Crystal; Space group; Case; Method; Remark; Work function [eV]
Mn₂Ga₂Si (manganese gallium silicide); P3̄m1; (0001)-oriented surface, 10.0 Å thick; vdW-DF-cx; -; 4.5
Ti-In compound TiIn₂; Cmmm; (010)-oriented surface, 13.1 Å thick; HSEsol+SOC; doubtful; 4.0